Formula, Symmetry, System, Method, Remark, Result
RuFeCSe, -, "2D slab, same cell size and shape as RuFeCTe", DFT (PBEsol), -, nearest-neighbor distance averaged over all atoms 2.119 Å; separation of the outermost nuclei along the surface normal 5.231 Å; avg. NN distance at the Se site (6 neighbors) 2.648 Å
Ga₂AlN₃, "I4̄m2, no. 119", "[100], [001] shear strain component = +4.5%", DFT (PBEsol), -, nearest-neighbor distance averaged over all atoms 1.908 Å; min. N–1NN distance 1.883 Å; first-shell N bond distance (max.) 1.966 Å
SnSi2C3, Imm2, on the lattice of GeSi2C3, DFT (PBE), -, nearest-neighbor distance averaged over all atoms 1.823 Å; avg. NN distance at the Sn site (2 neighbors) 2.085 Å
Sr₂RuNbO₆, "P4/mmm, no. 123", "ε_biax = -4.5% in the (001) plane, all other strains zero", DFT (PBE), -, nearest-neighbor distance averaged over all atoms 2.077 Å; min. Ru–1NN distance 1.925 Å; first-shell Ru bond distance (max.) 2.024 Å
HfSeTe, "P6̄m2, no. 187", same cell size and shape as MoSeTe, PBE+D3(BJ), -, nearest-neighbor distance averaged over all atoms 2.740 Å; avg. NN distance at the Hf site (6 neighbors) 2.740 Å
AgCo, "Pmmn, no. 59", same cell size and shape as AgAl, DFT (PBE), -, nearest-neighbor distance averaged over all atoms 2.577 Å; avg. NN distance at the Co site (12 neighbors) 2.860 Å
Cd2SiO4, I-42d, on the lattice of Zn2SiO4, DFT (PBE), -, nearest-neighbor distance averaged over all atoms 1.758 Å; avg. NN distance at the Cd site (4 neighbors) 2.119 Å
W₂MoS₄Se₂, "P3m1, no. 156", "+2% [0001] uniaxial strain, lateral dimensions fixed", PBE+D3(BJ), -, nearest-neighbor distance averaged over all atoms 2.437 Å; min. Se–1NN distance 2.529 Å; first-shell Se bond distance (max.) 2.531 Å
ordered Ba₀.₅Ca₀.₅ZrO₃, "P4/mmm, no. 123", same cell size and shape as BaSrZr₂O₆, DFT (PBE), -, nearest-neighbor distance averaged over all atoms 2.261 Å; avg. NN distance at the Ca site (12 neighbors) 2.931 Å
Ti5SiN8, I-4, -1% uniaxial strain along [100], DFT (PBE), doubtful: the differences between the cells may be largely numerical noise or rounding, nearest-neighbor distance averaged over all atoms 1.857 Å
Sr₃Hf₂SnO₉, "P4/mmm, no. 123", "[110], [001] shear strain component = +1.8%", DFT (PBE), -, nearest-neighbor distance averaged over all atoms 2.226 Å; min. O–1NN distance 2.045 Å; first-shell O bond distance (max.) 2.068 Å
Zn6CN2Te, Pmn21, "+3.6% biaxial strain in the (100) plane, other dimensions held", DFT (PBE), -, nearest-neighbor distance averaged over all atoms 1.988 Å; min. Zn–1NN distance 1.919 Å; first-shell Zn bond distance (max.) 2.074 Å
InGa2N3, Cm, "+3% biaxial strain in the (001) plane, other dimensions held", DFT (PBEsol), -, nearest-neighbor distance averaged over all atoms 2.004 Å; min. N–1NN distance 1.935 Å; first-shell N bond distance (max.) 2.186 Å
Cs2Pb2Cl3Br3, P-4m2, "+2% biaxial strain in the (001) plane, other dimensions held", DFT (PBEsol), -, nearest-neighbor distance averaged over all atoms 3.121 Å; min. Cs–1NN distance 4.020 Å; first-shell Cs bond distance (max.) 4.191 Å
tsumoite (bismuth monotelluride), -, same cell size and shape as SbTe, rVV10, -, nearest-neighbor distance averaged over all atoms 3.114 Å; first-shell ⟨d⟩ at the Bi site 3.153 Å
ordered MnPS₁.₅Se₁.₅, "R3, no. 146", "ε_biax = +3% in the (0001) plane, all other strains zero", rev-vdW-DF2, -, nearest-neighbor distance averaged over all atoms 2.245 Å; min. P–1NN distance 2.069 Å; first-shell P bond distance (max.) 2.233 Å